Simulation summary

C2H12F6N2Si in C2/c / DFT (LDA) / electron effective mass m*: 1.00 m0
I5 Rb1 Zn2 in C2 / TASK / electron effective mass m*: 0.85 m0